RPBE ΔSCF on r2SCAN+rVV10 geometries gives a surface Co atom (bonded to 9 Co, and to F of the adsorbate; 0.1 Å above the adsorbate-free surface's top heavy atom; one of 5 alike) beside the adsorbed product of the step MoF6 → MoF5* + F* on adsorbate-free Co(0001) (coverage 1.19 per nm²) (remark: its lab check passed, but had no case like this; its calibration, in a metal, may not carry over; the product may have lower forms; about the mean of a spin-split line) a Co 2p3/2 binding energy (referenced to the Fermi level, calibrated to one measured line) of 778.17 eV.